Simulation summary

## RbNbI4Cl2 in No. 2
GGA-PBEsol results
speed of sound (shear waves, polycrystal): 1.075 km s⁻¹
θD^el: 109.2 K

## H6Cu3ZnO6Cl2 in P-3m1, Fe substituting for Cu, 1 in 6
HSE results
computed energy gap between occupied and unoccupied states: 1.534 eV
cell spin magnetic moment: 9 Bohr magnetons
maximum site-projected spin moment: 3.678 Bohr magnetons